[HSE06] BaCu2Si2Y (P-3m1), fixed BaYCu2Ge2 cell: density of states within about 0.2 eV of the Fermi level = 0.346 states/eV per atom
[r2SCAN] TiIrNi2Ge2 (P4mm): density of states within about 0.2 eV of the Fermi level = 1.018 states/eV per atom, shear modulus (Hill average) = 34.36 GPa, Young's modulus (Hill average) = 97.34 GPa, elastic constant C11 = 242.3 GPa, elastic constant C12 = 149.9 GPa, elastic constant C13 = 170.2 GPa
[LAK] Ga2OY6 (Fm-3m): density of states within about 0.2 eV of the Fermi level = 0.966 states/eV per atom
[PBEsol] MoTiSe4 (Cmmm): density of states within about 0.2 eV of the Fermi level = 0.737 states/eV per atom
[MGGAC] C2PdU2 (I4/mmm): density of states within about 0.2 eV of the Fermi level = 1.607 states/eV per atom, spin polarisation near the Fermi level = 79.72 %, largest spin moment on one atom = 1.560 μB
[BEEF-vdW] Al2Co7 (P-3m1): density of states within about 0.2 eV of the Fermi level = 1.217 states/eV per atom, spin polarisation near the Fermi level = -73.13 %, largest spin moment on one atom = 1.662 μB
[r2SCAN] Mo4Ta3 (R3m): density of states within about 0.2 eV of the Fermi level = 0.502 states/eV per atom
[mTASK] Bi2O6RuSc (P4/mmm): density of states within about 0.2 eV of the Fermi level = 0.248 states/eV per atom, spin polarisation near the Fermi level = -78.52 %, largest spin moment on one atom = 1.118 μB
[r2SCAN+D3(BJ)-ATM+SOC] Nb5W2 (R-3m): density of states within about 0.2 eV of the Fermi level = 0.995 states/eV per atom
[PBEsol] CoInSn (P4mm), at a pressure of 4 GPa: density of states within about 0.2 eV of the Fermi level = 0.581 states/eV per atom, spin polarisation near the Fermi level = -15.29 %, largest spin moment on one atom = 0.564 μB
[rev-vdW-DF2] CeHI2 (P63/mmc): density of states within about 0.2 eV of the Fermi level = 1.617 states/eV per atom, spin polarisation near the Fermi level = 100 %, largest spin moment on one atom = 0.969 μB
[r2SCAN] Hf4Pd (I4/mmm): density of states within about 0.2 eV of the Fermi level = 0.917 states/eV per atom
[PBEsol] GaO3V (R3c), fixed AlGaO3 cell: density of states within about 0.2 eV of the Fermi level = 0.540 states/eV per atom, spin polarisation near the Fermi level = 100 %, largest spin moment on one atom = 1.825 μB
[PBEsol] Y2CoPt (P4/mmm), on the lattice of Y2CoNi: density of states within about 0.2 eV of the Fermi level = 0.572 states/eV per atom, mean Fermi velocity = 4.921 10⁵ m/s, spin polarisation near the Fermi level = -10.14 %, shear modulus (Hill average) = 46.93 GPa, Young's modulus (Hill average) = 125.8 GPa, elastic constant C11 = 193.3 GPa
[r2SCAN+rVV10] NaCdSi (P4/nmm): density of states within about 0.2 eV of the Fermi level = 0.356 states/eV per atom
[r2SCAN+D3(BJ)] SnYZn (P63/mmc): density of states within about 0.2 eV of the Fermi level = 0.420 states/eV per atom